First-principles data

- V_O centre in the near-interface region of Al2O3 on cation-terminated In0.5Ga0.5As(001), 0.1 Å into the In0.5Ga0.5As from interface 1, the upper cation-terminated (001) face of In0.5Ga0.5As against Al2O3: r2SCAN (remark: one site in one model; one charge is only metastable; the same calculation in HSE06 missed its lab check) thermodynamic charge-state transition energy (+2/0) from the valence band top of In0.5Ga0.5As -0.49 eV, thermodynamic charge-state transition energy (0/-1) from the valence band top of In0.5Ga0.5As 2.59 eV, thermodynamic charge-state transition energy (0/-2) from the valence band top of In0.5Ga0.5As 1.76 eV, thermodynamic charge-state transition energy (-1/-2) from the valence band top of In0.5Ga0.5As 0.94 eV